Simulation summary

compound	symmetry	system	theory	remark	result
GaVO₄ (gallium vanadate)	Cmcm	(110) surface plane, t_film = 4.6 Å	CHGNet 0.3.0 (machine-learned potential)	-	surface energy 0.32 J/m²
FeCoNi3	I4mm	(100) surface, 6.1 Å film	HSE06 hybrid DFT	-	largest spin moment on one atom 3.344 μB
B2 C2 Fe1 Mn3	Pm	-	HSE06 hybrid DFT	doubtful: the cell and its end members may not have kept one structure	energy of mixing from Mn3FeB4 and Mn3FeC4 in the Pm structure -124.9 meV/atom
Cd1 Cs1 Hg1 Rb1 Sb2	P3m1	-	HSE06 hybrid DFT	-	calculated gap between filled and empty levels 0.123 eV
Ag1 Cu1 Fe2 O4	P-6m2	Cd(Ag) defect, 1 out of 4	HSE06 hybrid DFT	-	calculated widest gap near the Fermi level 0.759 eV; calculated gap between filled and empty levels 0.000 eV; net spin moment of the cell 39 μB; largest spin moment on one atom 4.206 μB
As1 Bi1 In4 P1 Sb1	Pm	-	SCAN0	doubtful: it includes the strain energy of another functional's geometry	energy of mixing from In4PAsSb2 and In4PAsBi2 in the Amm2 structure 4.900 meV/atom
P1 Pd6 Sb2	P31m	neutral V(Pd) defect (11-fold site), calculated in a cell of 27 atoms	DFT-LDA	-	density of states within about 0.4 eV of the Fermi level 0.510 states/eV per atom
Ir2CoNiAl4	P4/mmm	Fe substituting for Ni, 1 in 4	DFT (PBEsol)	-	density of states within about 0.4 eV of the Fermi level 0.397 states/eV per atom; spin polarisation near the Fermi level 6.74 %; net spin moment of the cell 1.762 μB; largest spin moment on one atom 0.396 μB